Computed values

## adsorbate-free Mo(110), surface Mo atom (bonded to 10 Mo, and to C and Ga of the adsorbate; 0.1 Å above the adsorbate-free surface's top heavy atom) beside reacted GaMe3 (split into CH3Ga (on Mo) and 2 × CH3 (on Mo)), surface concentration Γ = 0.89 nm⁻²
r2SCAN on r2SCAN+rVV10 geometries results
remark: other products may be lower
ground-state q_Bader(Mo): 0.20 e
Bader charge on Mo in the core-hole state, including the charge of the hole: -0.25 e

## monoclinic HfO2(010) between Mo(110) electrodes with 5.6 more O per nm², Mo atom (bonded to 2 O at 2.16 to 2.47 Å and 9 Mo at 2.60 to 3.17 Å; in the electrode's outer plane) in a stack
DFT-r2SCAN results
remark: one small model of the interface
q_Bader(Mo) in the ground state: 0.39 e